Calculated properties

1. monoclinic Pb₄Cd₂SeS₃Te₂ (space group Cm): MACE-MPA-0 (machine-learned potential) polycrystalline transverse sound velocity 1.451 km s⁻¹, Debye characteristic temperature from elastic data 159.6 K
2. rhombohedral Cd₂Fe₃Si (cadmium iron silicide) (space group R3̄m): DFT-HSE06 polycrystalline transverse sound velocity 2.932 km s⁻¹, Debye characteristic temperature from elastic data 388.7 K
3. orthorhombic Ru-Ir-Ag compound Ru₂IrAg (space group Pmmm): DFT-PBEsol polycrystalline transverse sound velocity 3.026 km s⁻¹, Debye characteristic temperature from elastic data 412.9 K
4. triclinic BeAg₂SnTe₃Se (space group P1): MACE-MPA-0 (machine-learned potential) polycrystalline transverse sound velocity 1.585 km s⁻¹, Debye characteristic temperature from elastic data 171.9 K
5. monoclinic Sn₃Ge₃Se₃STe₂ (space group Cm): PET-OMAD-S (machine-learned potential) polycrystalline transverse sound velocity 1.877 km s⁻¹, Debye characteristic temperature from elastic data 211.8 K
6. orthorhombic KH₂SI (space group Pmma): DFT-PBEsol polycrystalline transverse sound velocity 1.250 km s⁻¹, Debye characteristic temperature from elastic data 136.1 K
7. cubic In₄Bi₃P (indium bismuth phosphide) (space group P4̄3m): DFT-r2SCAN polycrystalline transverse sound velocity 1.663 km s⁻¹, Debye characteristic temperature from elastic data 169.2 K
8. orthorhombic Zn₃SSeTe (space group Imm2): DFT-PBEsol polycrystalline transverse sound velocity 2.319 km s⁻¹, Debye characteristic temperature from elastic data 271.4 K
9. Cd4SeO3 (space group P-43m): DFT-PBEsol polycrystalline transverse sound velocity 1.416 km s⁻¹, Debye characteristic temperature from elastic data 180.5 K
10. monoclinic Hg₃Ga₃SbAs₂Te₃ (space group Cm): MACE-MPA-0 (machine-learned potential) polycrystalline transverse sound velocity 1.617 km s⁻¹, Debye characteristic temperature from elastic data 171.5 K
11. monoclinic Sn₄AsIBr₄ (space group Cm): DFT-PBEsol polycrystalline transverse sound velocity 1.343 km s⁻¹, Debye characteristic temperature from elastic data 138.8 K
12. monoclinic YAl₃Hf₂N₄ (yttrium aluminum hafnium nitride) (space group Cm): rVV10 polycrystalline transverse sound velocity 2.994 km s⁻¹, Debye characteristic temperature from elastic data 418.0 K